Ba2Pd6GeAs (R-3m, no. 166), point defect As_{Pd}⁰, 30-atom cell, chemical potentials of the pure elements / DFT (PBEsol) / formation energy E_f: 0.51 eV
Y-Cu-Zn compound Y3CuZn2 (P4/mmm, no. 123) / HSEsol / calculated E_g: 0.00 eV
Ga7AlAs2Sb6 (Pm, no. 6), point defect V_{Sb}⁰ (site 2 of 6), 32-atom cell, chemical potentials of the pure elements / MS-B86bl (remark: doubtful: it includes the strain energy of another functional's geometry) / formation energy E_f: 2.39 eV
lead hafnium zirconium oxide Pb2HfZr5O14 (Pm, no. 6) / DFT (PBEsol) / m_h* (harmonic average over directions): 2.260 m_0 / ΔH_mix relative to PbZr3O7 (P21/m) and PbHf3O7 (P21/m): 0.758 meV/atom
rhodium silicide Rh2Si (Pnma, no. 62), (100)-oriented surface, 10.7 Å thick / DFT (PBEsol) / calculated E_g: 0.00 eV
ScHfTe4 (P2/m), sheet, 1 layer / r2SCAN+D3(BJ) / E_form: -0.95 eV atom⁻¹
Fe4PdNi7 (P-1) / DFT (r2SCAN) / a-axis lattice constant: 4.409 Å / length of lattice vector b: 5.037 Å / unit cell dimension c: 6.627 Å
MgZn2Te3 (Cmc21), (010) surface, 11.4 Å film / DFT (PBEsol) / electron affinity (EA): 3.46 eV
Ru-Co-Ni-Al compound Ru2CoNi2Al3 (R3m, no. 160), (11-20)-oriented surface, 4.1 Å thick / PBEsol+DMFT / largest long-lived d-shell local moment in the paramagnetic state: 1.532 μB / instantaneous d-shell moment (maximum over sites): 1.875 μB / mass enhancement factor: 2.854
stannite copper cadmium tin sulphide, point defect I_{S}, sublattice concentration 1/16 / DFT (PBEsol) (remark: doubtful: it includes the strain energy of another functional's geometry) / substitutional energy: 0.97 eV
Ca-Ir-Ni compound Ca2Ir2Ni (Immm, no. 71), (100)-oriented surface, 10.8 Å thick / DFT-LDA / work function φ: 3.62 eV
Pb4SnS4Se (C2/m, no. 12), point defect V_{Pb}⁰ (next to 6 S), 30-atom cell, chemical potentials of the pure elements / DFT-LDA (remark: doubtful: it includes the strain energy of another functional's geometry) / formation energy E_f: 2.09 eV
palladium nickel silicide Pd3NiSi4 (Pm, no. 6), point defect V_{Pd}⁰ (site 3 of 3), 32-atom cell, chemical potentials of the pure elements / PET-OMat-S (machine-learned potential) / formation energy E_f: 1.93 eV
Zr-Cd compound ZrCd (P4/nmm, no. 129) / DFT (r2SCAN) / density of states within about 0.2 eV of the Fermi energy: 0.692 states/eV per atom / avg. Fermi velocity v_F: 4.049 10⁵ m/s
Mn-Fe-Pt compound MnFe2Pt8 (C2/m, no. 12), (001)-oriented surface, 11.8 Å thick / DFT (r2SCAN) / work function φ: 4.88 eV
vanadium nickel gallium carbide V4NiGaC2 (P-6m2, no. 187), point defect Sn_{Ga}, sublattice concentration 1/4 / TM (remark: doubtful: it includes the strain energy of another functional's geometry) / substitutional energy: 0.61 eV
diantimony trisulfide (P-1, no. 2), point defect Br_{S} (site 1 of 6), sublattice concentration 1/24 / TM (remark: doubtful: it includes the strain energy of another functional's geometry) / substitutional energy: 0.37 eV
zirconium antimonide Zr2Sb (I4/mmm, no. 139), (100)-oriented surface, 8.2 Å thick / hybrid DFT (HSE06) / calculated E_g: 0.00 eV
Al5P2Sb3 (R3m), neutral Sb vacancy (site 1 of 3), 70-atom cell / DD-PBE0 (remark: doubtful: the step to a band edge, which was taken from another method's bands, may not hold here) / calculated maximum gap around the Fermi energy: 0.398 eV
hafnium germanide Hf2Ge (I4/mcm, no. 140), (100)-oriented surface, 13.1 Å thick / optPBE-vdW / work function φ: 3.29 eV
Sc-Ni-In compound Sc2Ni2In (P4/mbm, no. 127) / DFT (PBEsol) / mean atomic volume: 16.5 Å³ per atom
Hf-V-Ga compound HfV6Ga6 (Immm, no. 71), point defect Hf_{V}⁰ (site 2 of 2), 26 atoms/cell / DFT (r2SCAN) / average displacement of first-nearest-neighbor atoms away from the defect site: 0.088 Å / largest atomic shift in the host crystal: 0.192 Å
Ti-W compound TiW (Cmme, no. 67), (110)-oriented surface, 5.1 Å thick / DFT (r2SCAN) / density of states within about 0.2 eV of the Fermi energy: 1.377 states/eV per atom
strontium copper germanide Sr3Cu2Ge3 (Cmcm, no. 63), (010)-oriented surface, 11.4 Å thick / WC (remark: doubtful: it includes the strain energy of another functional's geometry) / surface energy γ: 0.76 J/m^2